Computed values

1. hydroxylated monoclinic HfO2(-111), with 2.3 terminal OH and 2.3 bridging OH per nm², surface Hf atom (bonded to 6 O, and to O and C of the adsorbate; 1.6 Å below the adsorbate-free surface's top heavy atom) beside intact adsorbed CO2, coverage 0.76 per nm²: r²SCAN on r²SCAN+rVV10 geometries (remark: at best metastable, as a reacted form is lower) Q_Bader of Hf (ground state) 2.66 e, Bader charge of Hf with the core hole (hole charge included) 2.80 e